TiNbRu4Al2 (10-10) surface (R-3m), 6.2 Å thick film | PET-OMat-S (machine-learned potential) | surface energy: 2.67 J/m2
Ni (111) surface (Fm-3m), 12.2 Å thick film | MACE-MPA-0 (machine-learned potential) | surface energy: 2.61 J/m2; vs experiment: Ni (Fm-3m): mean surface energy = 1.81 J/m² (solid-vapor, at the melting point)
AuIn (P4/mmm), (110) surface, 8.0 Å film | PET-OMAD-S (machine-learned potential) | surface energy: 0.47 J/m2
NiSi (010) surface (Pmmn), 11.4 Å thick film | GGA-PBEsol | surface energy: 1.93 J/m2
D03 Mn3Si (110) surface, 7.9 Å thick film | GGA-PBEsol (remark: doubtful) | surface energy: 3.03 J/m2
CdBiO2Br (P21/m), (010) surface, 6.3 Å film | GGA-PBE (remark: doubtful: it includes the strain energy of another functional's geometry) | surface energy: 0.54 J/m2
ordered Cd0.5Zn0.5 (11-20) surface (P-6m2), 7.3 Å thick film | PET-OMat-S (machine-learned potential) | surface energy: 0.47 J/m2
PdAu (P2/m), (001) surface, 18.4 Å film | EAM (force field) | surface energy: 1.18 J/m2
HfGeO4 (010) surface (Cmmm), 10.0 Å thick film | PET-OMAD-S (machine-learned potential) | surface energy: 1.40 J/m2
ordered In0.5Al0.5P0.25As0.75 (010) surface (Cm), 10.2 Å thick film | LDA | surface energy: 0.74 J/m2
TiWAl (Fmm2), (001) surface, 20.9 Å film | WC (remark: doubtful: it includes the strain energy of another functional's geometry) | surface energy: 2.38 J/m2
MoSiC2 (11-20) surface (P3m1), 9.4 Å thick film | PW91 (remark: doubtful: it includes the strain energy of another functional's geometry) | surface energy: 1.89 J/m2
AgAl3 (C2/m), (001) surface, 4.8 Å film | GGA-PBEsol | surface energy: 0.91 J/m2
MgZn3S4 (Pmn21), (100) surface, 5.7 Å film | PBE+D3(BJ) (remark: doubtful: it includes the strain energy of another functional's geometry) | surface energy: 0.77 J/m2
TaVO5 (010) surface (P2_1/m), 7.5 Å thick film | vdW-DF2 (remark: doubtful: it includes the strain energy of another functional's geometry) | surface energy: 0.57 J/m2
In5P3Bi2 (100) surface (I-4m2), 8.8 Å thick film | revPBE (remark: doubtful: it includes the strain energy of another functional's geometry) | surface energy: 0.27 J/m2
NaH (Fm-3m), (001) surface, 12.0 Å film | WC (remark: doubtful: it includes the strain energy of another functional's geometry) | surface energy: 0.22 J/m2
CoAgCu3 (010) surface (Imm2), 7.3 Å thick film | EAM (force field) | surface energy: 1.51 J/m2
TiSiGe (P2/c), (001) surface, 9.0 Å film | GGA-PBEsol | surface energy: 1.90 J/m2
MoAs2 (100) surface (C2/m), 7.9 Å thick film | PET-OMAD-S (machine-learned potential) | surface energy: 1.32 J/m2
Hf2Pd (I4/mmm), (110) surface, 6.9 Å film | MACE-MPA-0 (machine-learned potential) | surface energy: 1.70 J/m2
TlAuP2 (11-20) surface (R3m), 4.0 Å thick film | PET-MAD-S 1.6 (machine-learned potential) | surface energy: 0.39 J/m2
ordered Ga0.5Al0.5Sb (11-20) surface (P3m1), 11.0 Å thick film | BLYP+D3 | surface energy: 0.60 J/m2
GeSiN2O (Cc), (010) surface, 8.4 Å film | PBE+D3(BJ) (remark: doubtful: it includes the strain energy of another functional's geometry) | surface energy: 1.96 J/m2
L1₀-ordered AuAg (101) surface, 12.0 Å thick film | GGA-PBEsol (remark: doubtful: it includes the strain energy of another functional's geometry) | surface energy: 1.03 J/m2
Sr2N (11-20) surface (R-3m), 3.8 Å thick film | MACE-MPA-0 (machine-learned potential) | surface energy: 0.34 J/m2
TaCu (11-20) surface (R-3m), 9.7 Å thick film | ADP (force field) | surface energy: 2.22 J/m2
fluorite CdF2 (111) surface (Fm-3m), 19.0 Å thick film | GGA-PBE | surface energy: 0.32 J/m2
MgZnHF3 (110) surface (Cmcm), 4.5 Å thick film | GGA-PBEsol | surface energy: 0.44 J/m2
ordered In0.25Al0.25Ga0.5P (010) surface (Cm), 7.9 Å thick film | PBE+D3(BJ) (remark: doubtful: it includes the strain energy of another functional's geometry) | surface energy: 0.86 J/m2
Mg2ZnO3 (11-20) surface (P-3m1), 9.0 Å thick film | rigid-ion Morse (force field) | surface energy: 1.98 J/m2
BaZnF4 (010) surface (Cmc2_1), 7.3 Å thick film | SevenNet-0 (machine-learned potential) | surface energy: 0.28 J/m2